Computed values

Task: estimate the RPBE//r2SCAN+rVV10 result for the reaction 1/2 F2(g) → F(surface) on TiN(111), with a full layer of O in the places of the next N, after adsorbing 12.9 F per nm² (0.93 nm² surface cell) (remark: not checked against measurements; a rebuilt layer, which a real surface needn't reach).
Answer: mean energy of reaction for building up this coverage from zero -3.26 eV and mean ΔE_rxn from 9.7 nm⁻² up to this coverage -2.91 eV

Q: What does optB88-vdW//rev-vdW-DF2 give for the elementary step *NH → *H + *N on Cu(111) (remark: the same calculation in rev-vdW-DF2 missed its lab check)?
A: The intrinsic activation energy of the surface step, from the adsorbed reactant is 2.15 eV.

Task: estimate the HSE06+D3(BJ)//r2SCAN+rVV10 result for a single Al adatom on clean GaAs(110) (no chemical reaction with the support) (remark: the same calculation in r2SCAN+rVV10 missed its lab check).
Answer: energy released on adsorbing a free atom from vacuum (positive if exothermic) 2.30 eV

Task: estimate the DFT-r2SCAN result for complex of one Si atom on an Zr site and one Zr vacancy in zirconium monosilicide (Cmcm, no. 63) (remark: this method missed its lab check on diffusion in compounds; a lower path may exist).
Answer: E_m (∥ a) 2.75 eV, E_a for diffusion ∥ a, including the formation energy, stoichiometric material at 300 °C 8.07 eV, migration energy along a, referenced to the lowest-energy metastable state on the migration path 2.66 eV, E_m along b 3.28 eV, E_f + E_m for diffusion along [010], stoichiometric crystal at 300 °C 8.59 eV and diffusion barrier along [010] with the lowest metastable state along the pathway as the energy zero 3.19 eV

Task: estimate the ωB97M-V//r2SCAN+rVV10 result for the etch step *Hf + *OH + HF(g) → *Hf-F + H2O(g) (HF turning OH into H2O) on hydroxylated m-HfO2(-111) with 2.3 terminal and 2.3 bridging OH/nm² (1.31 nm² surface cell) (remark: not checked against measurements; a barrierless path may exist; a higher saddle may lie on the way; a lower path may exist; the saddle covers only a later part of the step; the saddle covers only part of the step).
Answer: reverse barrier from the adsorbed products 0.08 eV

Task: estimate the r2SCAN + Boltzmann transport with a constant relaxation time result for YZnAl (P63/mmc) (r2SCAN structure) (remark: this method missed its lab check on Hall coefficients for a constant mean free path).
Answer: ordinary R_H at 295 K (H ∥ a, low-field limit, negative if electron-like) 0.997 ×10⁻¹⁰ m³/C, ordinary Hall resistivity per unit field ρ_H/B at 295 K for weak B along c (negative for electron-like conduction) 3.08 ×10⁻¹⁰ m³/C and ordinary ⟨R_H⟩ (295 K, B → 0, orientation average) 1.69 ×10⁻¹⁰ m³/C

Task: estimate the rev-vdW-DF2 result for the band of the O-H stretch of hydrogen-bonded OH bonded to Hf and Si (one mode per cell) at the reacting site before the step O-HfCl3* + H2S → O-HfCl2(SH)* + HCl (earlier: HfCl4 binds at O-H and loses Cl as HCl) on alpha-cristobalite SiO2 (101) surface carrying 4.9 × 10¹⁴ single silanols/cm² (cell area 1.6 nm²) (remark: not checked against measurements).
Answer: infrared intensity per cell for polarization perpendicular to the surface 1.0 km/mol

Q: What does r2SCAN+rVV10 give for an anatase cell of 16 TiO2 units in which lead replaces 1 of the titanium atoms and 1 oxygen atom is missing (lowest-energy configuration found, zero stress, space group Pm) (remark: not checked against measurements)?
A: The fraction of O character at the top of the valence band is 0.74, the fraction of Pb character at the top of the valence band is 0.20, the fraction of Ti character at the top of the valence band is 0.06 and the normalized projection of the CBM onto Ti atoms is 0.97.

Q: What does transition-state theory on CCSD(T)//PBE0-D3(BJ) give for the gas-phase reaction TiCl3(NHiPr) → TiCl3(NH2) + propene (remark: not checked against measurements)?
A: The log10[k∞(200 °C)/s⁻¹] is -16.3, the log10[k∞(300 °C)/s⁻¹] is -10.9 and the log10[k∞(400 °C)/s⁻¹] is -7.1.

Task: estimate the LAK with a full core hole on r2SCAN geometries result for the mean spectrum of 8 random O atoms in amorphous In-Ga-O with In:Ga = 1:1 (melt-quench model no. 1, without defects, 1 eV smearing, energy calibration from the experimental ZnO peak position) (remark: such values missed their lab check; a learned potential made the glass).
Answer: oxygen K-edge photoabsorption onset (defined by σ reaching 0.25 Mb) 531.59 eV, intensity-weighted mean energy of the O K-edge absorption (528–548 eV) 538.53 eV, oxygen K-edge absorption peak energy (1st of 2 peaks) 534.4 eV and energy of the 2nd of 2 maxima in the oxygen K-edge X-ray absorption spectrum 538.3 eV

Task: estimate the DFT-r2SCAN result for interstitial H in amorphous In-Ga-Zn oxide (In:Ga:Zn = 3:1:1) (168-atom sample no. 6, Fermi level at the conduction band minimum, against ½H2) (remark: a learned potential made the glass; the activation energy is too high, to judge by measurements).
Answer: ΔE_f(min) + ΔE_m(long-range) for charge state +1 0.00 eV

Q: What does HISS give for H_i near the a-Al2O3/a-InGaZnO4 interface (2.2 Å from interface 2 in a-InGaZnO4, bonded to 1 O for q = +1 and to 1 In for q = -1, E_F at the VBM of a-InGaZnO4, relative to H2 molecules) (remark: one site in one model; not checked against measurements)?
A: The defect formation energy in charge state +1 is -3.84 eV and the defect formation energy in charge state -1 is 4.20 eV.

Task: estimate the harmonic transition-state theory on r2SCAN+rVV10//rev-vdW-DF2 result for Cl atom transfer from adsorbed Ta(CH3)2Cl2 to the Al-terminated Al3Ta(110) surface, leaving Ta(CH3)2Cl* (remark: the same calculation in rev-vdW-DF2 missed its lab check on barriers).
Answer: log10(k_1/s⁻¹), forward step, T = 200 °C 6.8, log10(k_1/s⁻¹), forward step, T = 300 °C 7.9, log10(k_1/s⁻¹), forward step, T = 400 °C 8.6 and log10 of the reverse reaction rate per site in s⁻¹ at unit coverages and 300 °C 9.8

Task: estimate the RPBE result for P substituting for Al at the coincidence interface of Al-terminated θ-CuAl2(001) with TiN(001) (one solute per 0.72 nm² of interface, lattice-matched at 1:4 surface cells with a 0° twist, mismatch strain of 0.3% and 0.3% taken up by TiN) (remark: not checked against measurements; an idealized interface, with no sites tried inside the TiN; the solute relaxes over 1 Å off that site).
Answer: lowest segregation energy, referenced to a substitutional site in bulk CuAl2 (negative values favour segregation) -0.25 eV

Q: What does rev-vdW-DF2 give for solid Ti(C10H11)Cl3 (C10H11 has SMILES c1cc2c([cH-]1)C1CCC2C1) (molecular crystal, space group Pca21, 4 formula units per primitive cell)?
A: The calculated density is 1.700 g/cm3, the shortest lattice parameter is 8.999 Å, the second-smallest lattice parameter, median(a, b, c) is 10.098 Å and the max(a, b, c) is 12.270 Å.

Task: estimate the B3LYP-D4/C-PCM result for the aqueous cleavage of the Si-Cl bond of Si(SiH3)3-Cl (a cluster model of silicon after a halogen's etch) by water (helped by NH4⁺) (3 extra explicit H2O, [etchant] = 1 M, direct route, no adduct) (remark: this method missed its lab check).
Answer: G(top) − G(bottom) at 25 °C for the two points that set the ωB97M-V barrier 54.3 kJ/mol

Q: What does rev-vdW-DF2 give for the Al(CH3CH(CH2)CH3)2F adsorbate on the (110) face of CoAl terminated by aluminum and cobalt (remark: this method missed its lab check on binding energies; some starts fell apart, so it may be short-lived)?
A: The Gibbs free energy change on adsorption (harmonic) at 200 °C and 10 Pa is -0.53 eV, the Gibbs free energy change on adsorption (harmonic) at 300 °C and 10 Pa is -0.21 eV and the Gibbs free energy change on adsorption (harmonic) at 400 °C and 10 Pa is 0.10 eV.

Q: What does HSE06 on r2SCAN geometries give for an O atom (bonded to 3 Ga; 3.04 Å from the defect) at an O vacancy holding two H (charge +2; as one H on metal and a hydroxyl; the missing O was bonded to 3 Ga; nearest metals Ga at 1.8 Å, Ga at 1.8 Å, Ga at 2.6 Å, Ga at 3.1 Å and Ga at 3.5 Å) in Ga2O3 in the amorphous phase (remark: such values missed their lab check; a learned potential made the glass)?
A: The ¹⁷O quadrupolar coupling constant C_Q is 6.35 MHz.

Q: What does rev-vdW-DF2 give for SiHOC(CH3)(CHC(CH3)(O)) adsorbed on Mo(110)?
A: The Si–H bond distance in the adsorbate is 1.50 Å.

Task: estimate the r2SCAN+rVV10 result for a single Cl2 molecule on suspended graphene with a one-ring hexavacancy whose 6 edge carbons are substituted by oxygen (noncovalently adsorbed).
Answer: out-of-plane distance of the mass center from the middle plane of the sheet 2.37 Å, in-plane distance from the molecule's centre of mass to the defect centre 0.61 Å, acute angle between the molecule's axis and the sheet's normal 54 degrees, Bader net charge Q_mol on the molecule 0.00 e, minimum distance between Cl of the molecule and O of the sheet 3.19 Å and Cl-Cl bond length in the molecule 1.987 Å

Task: estimate the r2SCAN+rVV10 result for a surface N atom (bonded to H and 2 Si; 0.3 Å below the adsorbate-free surface's top heavy atom) beside reacted PH3 (split into PH2 (on Si) and H (on N)) on clean (0001) surface of β-Si3N4 (areal coverage of 0.67 per square nanometer) (remark: the surface is metastable, as it has a lower form; other products may be lower).
Answer: d_N-H 1.02 Å, N-Si bond length (min) 1.65 Å and maximum bond distance r_max(N–Si) 1.77 Å

Q: What does HSE06 on r2SCAN+rVV10 geometries give for planar-constrained hexagonal h-GaN with 8.33% of the cations replaced by Zn and 8.33% by Ti (cell and ions relaxed to zero stress, single Ga40Zn4Ti4N48 SQS cell) (remark: not checked against measurements)?
A: The valence band offset relative to the wurtzite phase (anion-aligned) is 0.29 eV and the ΔCBM vs. wurtzite, anion alignment is 0.25 eV.

Q: What does ωB97M-V/SMD//B3LYP-D4 give for the second transition state in the aqueous cleavage of the Si-O bond of Si((CH2)3NH2)(OH)2-OSiH3 (a cluster model of a low-k film or a silane's monolayer) by F⁻ (3 further explicit waters, etchant at 1 mol/L, associative path; at this point: Si-O breaks)?
A: The Wiberg bond index (WBI) for the Si-O bond to the departing group is 0.22, the central Si atomic charge (IAO) is 1.82 e and the intrinsic atomic orbital (IAO) charge of the departing oxygen is -1.04 e.

Q: What does DFT-HSE06 give for O vacancy with added Cl near the amorphous HfO2/amorphous In3GaZn2O8 interface (0.1 Å from interface 1 on the amorphous HfO2 side) (remark: one site in one model; a lower structure may be missing; not checked against measurements)?
A: The energy required to remove the Cl atom to a free atom, with the Fermi level at the VBM of amorphous In3GaZn2O8 is -0.35 eV, the energy required to remove the Cl atom to a free atom, with the Fermi level at midgap of amorphous In3GaZn2O8 is 0.78 eV and the energy released on binding a free Cl atom, with the Fermi level at the conduction-band minimum of amorphous In3GaZn2O8 is 1.91 eV.